According to r2SCAN+rVV10, Nd2BiO2(102) (I4/mmm) has a WF of 3.41 eV.

According to r²SCAN, Ba3MgAu3(10-1) (C2/m) has a WF of 2.59 eV.